| Crystal | Space group | Method | Result |
|---|---|---|---|
| CrTa2O6 | C2/m | r2SCAN+U | nearest-neighbour bond length d(Ta–O) 1.81 Å; nearest-neighbour bond length d(Cr–O) 2.02 Å |
| Mg4Pd3Cu | No. 166 | r²SCAN | nearest-neighbour bond length d(Mg–Pd) 2.71 Å; nearest-neighbour bond length d(Mg–Cu) 2.73 Å |
| L10 AgAu | P4/mmm | r²SCAN | nearest-neighbour spacing d(Ag–Ag) 2.89 Å; nearest-neighbour spacing d(Au–Au) 2.89 Å |
| SrCa14Mg | P4/mmm | r²SCAN | nearest-neighbour bond length d(Ca–Mg) 3.80 Å; nearest-neighbour spacing d(Ca–Ca) 3.83 Å; nearest-neighbour bond length d(Sr–Ca) 3.93 Å |
| ZnGa14Sn | No. 123 | r²SCAN | nearest-neighbour spacing d(Ga–Ga) 2.81 Å; nearest-neighbour bond length d(Ga–Sn) 2.89 Å; nearest-neighbour bond length d(Zn–Ga) 2.89 Å |
| La6IrPd5 | No. 71 | r²SCAN | nearest-neighbour bond length d(La–Ir) 3.08 Å; nearest-neighbour bond length d(La–Pd) 3.09 Å |
| HfZrP2 | No. 187 | r²SCAN | nearest-neighbour bond length d(Hf–P) 2.56 Å; nearest-neighbour bond length d(Zr–P) 2.59 Å |
| Pb2ThF8 | C2/m | r2SCAN+rVV10 | nearest-neighbour bond length d(Th–F) 2.27 Å; nearest-neighbour bond length d(Pb–F) 2.35 Å |
| Cs2GaVCl6 | No. 225 | r2SCAN+U+rVV10 | nearest-neighbour bond length d(V–Cl) 2.40 Å; nearest-neighbour bond length d(Ga–Cl) 2.82 Å; nearest-neighbour bond length d(Cs–Cl) 3.70 Å |
| LaPtCu | No. 194 | r²SCAN | nearest-neighbour bond length d(Pt–Cu) 2.53 Å; nearest-neighbour bond length d(La–Cu) 3.19 Å |
| SrAg2As2 | No. 129 | r²SCAN | nearest-neighbour bond length d(Ag–As) 2.55 Å; nearest-neighbour bond length d(Sr–As) 3.36 Å |
| Ti3Ag | No. 223 | r²SCAN | nearest-neighbour spacing d(Ti–Ti) 2.56 Å; nearest-neighbour bond length d(Ti–Ag) 2.87 Å |
| In2SiTe | No. 122 | r2SCAN+rVV10 | nearest-neighbour bond length d(In–Si) 2.57 Å; nearest-neighbour bond length d(In–Te) 2.92 Å |
| ZnH4C4O4 | C2/c | r²SCAN | nearest-neighbour bond length d(H–C) 1.09 Å; nearest-neighbour bond length d(C–O) 1.26 Å; nearest-neighbour bond length d(Zn–O) 1.95 Å |
| Ag2GeO4 | No. 70 | r²SCAN | nearest-neighbour bond length d(Ge–O) 1.77 Å; nearest-neighbour bond length d(Ag–O) 2.11 Å |
| Ni5Pt6Al | No. 12 | r²SCAN | nearest-neighbour bond length d(Ni–Pt) 2.61 Å; nearest-neighbour bond length d(Pt–Al) 2.62 Å |
| BaLaCu2Ge2 | No. 164 | r²SCAN | nearest-neighbour bond length d(Cu–Ge) 2.47 Å; nearest-neighbour bond length d(La–Ge) 3.23 Å; nearest-neighbour bond length d(Ba–Cu) 3.50 Å |
| MoCr2Pd9 | No. 123 | r²SCAN | nearest-neighbour bond length d(Cr–Pd) 2.72 Å; nearest-neighbour bond length d(Mo–Pd) 2.73 Å; nearest-neighbour spacing d(Pd–Pd) 2.73 Å |
| MgNi4Zn5 | No. 123 | r²SCAN | nearest-neighbour bond length d(Ni–Zn) 2.47 Å; nearest-neighbour bond length d(Mg–Zn) 2.82 Å |
| cesium oxide | No. 164 | r2SCAN+rVV10 | nearest-neighbour bond length d(Cs–O) 2.82 Å |
| Na4Y3PaSe8 | No. 166 | r2SCAN+rVV10 | nearest-neighbour bond length d(Y–Se) 2.87 Å; nearest-neighbour bond length d(Pa–Se) 2.90 Å; nearest-neighbour bond length d(Na–Se) 2.98 Å |
| CaHCl3 | No. 14 | r2SCAN+rVV10 | nearest-neighbour bond length d(H–Cl) 1.47 Å; nearest-neighbour bond length d(Ca–Cl) 2.73 Å |
| NaCu2HgCl6 | No. 15 | r2SCAN+U+rVV10 | nearest-neighbour bond length d(Cu–Cl) 2.25 Å; nearest-neighbour bond length d(Hg–Cl) 2.45 Å; nearest-neighbour bond length d(Na–Cl) 2.69 Å |
| SrMgAu2 | R-3m | r²SCAN | nearest-neighbour bond length d(Mg–Au) 2.76 Å; nearest-neighbour bond length d(Sr–Au) 3.25 Å |